Calculated properties

When the surface reaction Ir(CH2CHCH2)3* + O* ⟶ Ir(CH2CHCH2)2(CH2CHCH)* + OH* on the Ir(100) slab is calculated with optB88-vdW//rev-vdW-DF2 (remark: this method puts whole depositions too far uphill), the reaction energy relative to isolated adsorbed species, without coadsorbate interactions is -3.67 eV.